Q: What does DD-r2SCAN + one-dimensional multiphonon theory with HSE06 coupling give for a B atom occupying a Si lattice site in β-silicon nitride (net spin 1 μB at charge 0 and 0 μB at charge -1) (remark: from an extrapolated curve; near or past the s-wave limit, so it only shows fast capture; such values missed their lab check badly, and real capture can be far faster)?
A: The direct NMP hole capture cross section, 300 K, charge state -1 is 7.5e-14 cm².

Task: estimate the DD-r2SCAN + one-dimensional multiphonon theory with HSE06 coupling result for a pair made of interstitial H and interstitial H in m-hafnium oxide (net spin 1 μB at charge -1 and 0 μB at charge -2, in a metastable form at charge -1) (remark: one charge is never the lowest (negative U); it has rearranged away from the named sites; the pair isn't bound at some charges; the carrier changes its orbital on the way; depends on where the coupling is taken; such values missed their lab check badly, and real capture can be far faster).
Answer: direct MPE electron capture cross section at 300 K (initial charge -1) 5.3e-22 cm²

Q: What does r2SCAN + one-dimensional multiphonon theory with HSE06 coupling give for a vacancy of Hf in HfSiO4 (I41/amd) (net spin 1 μB at charge +1 and 0 μB at charge 0) (remark: from an extrapolated curve; near or past the s-wave limit, so it only shows fast capture; such values missed their lab check badly, and real capture can be far faster)?
A: The direct NMP hole capture cross section, 300 K, charge state 0 is 1.7e-15 cm².

Q: What does HISS + one-dimensional multiphonon theory with HSE06 coupling give for Cd on Si's site in α-quartz SiO2 (P3221) (net spin 0 μB at charge 0 and 1 μB at charge -1) (remark: it has rearranged away from the named sites; a lower electronic state was found; the carrier changes its orbital on the way; one vibration describes it poorly; near or past the s-wave limit, so it only shows fast capture; such values missed their lab check badly, and real capture can be far faster)?
A: The direct NMP hole capture cross section, 300 K, charge state -1 is 3.6e-12 cm².

Task: estimate the HSE06 + one-dimensional multiphonon theory result for Ru on C's site in C (Fd-3m) (net spin 1 μB at charge +1 and 0 μB at charge 0) (remark: other routes probably dominate; such values missed their lab check badly, and real capture can be far faster).
Answer: direct NMP hole capture cross section, 300 K, charge state 0 7.4e-21 cm², direct NMP hole capture cross section, 150 K, charge state 0 1e-20 cm², direct NMP hole capture cross section, 450 K, charge state 0 6.1e-21 cm², C_p (300 K, direct multiphonon capture, defect charge q = 0 before capture) 1.1e-13 cm³/s and local Arrhenius activation energy of the cross-section for capturing a hole at charge 0, near 300 K -0.01 eV

Q: What does DD-r2SCAN + one-dimensional multiphonon theory with HSE06 coupling give for an Ir atom occupying a Ga lattice site in hexagonal gallium nitride (net spin 0 μB at charge +2 and 1 μB at charge +1) (remark: such values missed their lab check badly, and real capture can be far faster)?
A: The direct NMP hole capture cross section, 300 K, charge state +1 is 3.9e-20 cm².

Task: estimate the DD-r2SCAN + one-dimensional multiphonon theory with HSE06 coupling result for substitutional Fe in diamond cubic silicon (net spin 3 μB at charge +1 and 4 μB at charge 0) (remark: the spin is unsure; from an extrapolated curve; such values missed their lab check badly, and real capture can be far faster).
Answer: direct NMP hole capture cross section, 300 K, charge state 0 2.9e-14 cm²

Task: estimate the HISS + one-dimensional multiphonon theory with HSE06 coupling result for interstitial H in monoclinic zirconia (P21/c) (net spin 1 μB at charge 0 and 0 μB at charge -1, in a metastable form at charge 0) (remark: one charge is never the lowest (negative U); one vibration describes it poorly; the host also self-traps holes; other routes probably dominate; near or past the s-wave limit, so it only shows fast capture; depends on where the coupling is taken; such values missed their lab check badly, and real capture can be far faster).
Answer: direct NMP hole capture cross section, 300 K, charge state -1 2e-17 cm²